Simulation summary

MgHg2Te3 [Imm2, no. 44], under 4 GPa pressure / GW (G0W0 from HSE06) / calculated Eg: 1.54 eV